Computed values

1. MgZr3N4 (space group I4/mmm, No. 139): r²SCAN E_f -1.81 eV per atom
2. Co3Ga4 (space group I-4m2): r²SCAN E_f -0.15 eV per atom
3. Ti3Os4Ge (space group Im-3m, No. 229): GGA-PBEsol E_f -0.54 eV per atom
4. Li6Ca2Ir6As7 (space group P-6): r2SCAN+rVV10 E_f -0.62 eV per atom
5. HfRu3Al2 (space group P-3m1, No. 164): r²SCAN E_f -0.75 eV per atom
6. WRe3ON7H4 (space group Pm, No. 6): r²SCAN E_f -0.47 eV per atom
7. Be4ThN4 (space group I422): r²SCAN E_f -1.07 eV per atom
8. Zr6GeN2Te (space group Pmmn, No. 59): GGA-PBEsol E_f -1.27 eV per atom